crystal & symmetry & case & theory & result & measured \\
\hline
Hg$_{2}$BeTe$_{3}$ & #36 & (100) face & the study of adsorption in HSE06 (starting from r2SCAN's structures) & HSE06 adsorption energy of S 0.98 eV & - \\
Sr$_{3}$Bi$_{2}$O & #55 & - & r2SCAN meta-GGA & ΔH$_{f}$ -1.61 eV/atom & - \\
GaRhF$_{6}$ & #148 & - & r2SCAN0 & magnetic moment per atom 0.00 μB per atom & - \\
tetragonal bismuth oxide bromide & #129 & - & r2SCAN meta-GGA & volumetric mass density 7.69 g/cm^3; decomposition energy (negative if stable) -69 meV atom⁻¹; cohesive energy (E$_{coh}$) 3.37 eV/atom & density = 8.082 g/cm³ (tetragonal, E0_1 type) \\
LiTiNbO5 & Pnma & - & r2SCAN meta-GGA & theoretical energy band gap 3.27 eV & - \\
Ba$_{2}$NbO$_{4}$ & #139 & - & r2SCAN meta-GGA & largest atom-resolved magnetic moment 0.25 μB; J$_{s}$ 0.00 T; absolute value of the spin polarization at E$_{F}$ 0.00 %; energy change from FM to the most stable non-FM ordering -10 meV per magnetic atom & - \\
NaCu(SO$_{4}$)F & #15 & - & r2SCAN+U & bulk modulus B 58 GPa & - \\
Zr$_{4}$GaN$_{2}$ & #63 & - & r2SCAN meta-GGA & magnetic moment per atom 0.00 μB per atom & - \\
CaCTeO$_{5}$ & #61 & - & r2SCAN meta-GGA & ΔH$_{f}$ -1.93 eV/atom & - \\
NaLuS2 & R-3m & - & r2SCAN meta-GGA & bulk modulus B 52 GPa & - \\
Sr4Cu2O7 & P21/c & - & the study of doping limits (r2SCAN, against HSE06's band edges) & p-type doping limit above the VBM 0.84 eV; E$_{C}$ − E$_{F}$ at the n-type doping limit -0.72 eV & - \\
PbY2I2 & R-3m & - & r2SCAN+rVV10 & magnetic moment per atom 0.00 μB per atom & - \\
Cs$_{2}$SnTe$_{5}$ & #140 & - & HSE06 hybrid DFT & theoretical energy band gap 1.26 eV & - \\
Li$_{2}$Zr$_{4}$O$_{9}$ & #165 & - & HSE06 hybrid DFT & theoretical smallest direct gap 6.26 eV; theoretical E$_{gap}$ with SO coupling 6.20 eV; volumetric mass density 4.77 g/cm^3; decomposition energy (negative if stable) 74 meV atom⁻¹ & - \\
AgInGeSe$_{4}$ & #82 & - & HSE06 hybrid DFT & theoretical smallest direct gap 1.91 eV; theoretical E$_{gap}$ with SO coupling 1.81 eV; volumetric mass density 5.38 g/cm^3; decomposition energy (negative if stable) 5 meV atom⁻¹ & AgInGeSe4 (tetragonal): band gap = 1.58 eV \\
G-phase Hf$_{6}$Co$_{16}$Si$_{7}$ & - & - & r2SCAN meta-GGA & magnetic moment per atom 0.00 μB per atom & - \\
Hg4TeSeS2 & I-42m & - & HSE06 hybrid DFT & theoretical energy band gap 0.00 eV & - \\
ZrCuZn$_{5}$ & #62 & - & r2SCAN meta-GGA & mean atomic volume 14.7 Å³ per atom & - \\
Ge$_{6}$SiO$_{8}$ & #216 & - & G0W0 from r2SCAN & one-shot GW band gap 4.21 eV & - \\
AgCuGa$_{2}$O$_{4}$ & #187 & - & r2SCAN+rVV10 & mean atomic volume 11.3 Å³ per atom & - \\
Cu$_{2}$SnSeS$_{2}$ & #36 & - & r2SCAN meta-GGA & formation energy of the most stable exchange antisite pair 1.25 eV & - \\
ScMoN$_{2}$ & #194 & - & r2SCAN meta-GGA & magnetic moment per atom 0.00 μB per atom & - \\
BaPd3Au2 & P6/mmm & (20-21) surface & r2SCAN meta-GGA & surface formation energy 1.11 J/m2 & - \\
Nb$_{4}$InC$_{2}$As & #187 & - & r2SCAN meta-GGA & ΔH$_{f}$ -0.64 eV/atom & - \\